Computed values

* LuCo4B4 [P42/nmc], no spin: r²SCAN density 8.97 g/cc, cohesive energy 5.76 eV atom⁻¹, Fermi-level density of states 0.58 per eV per atom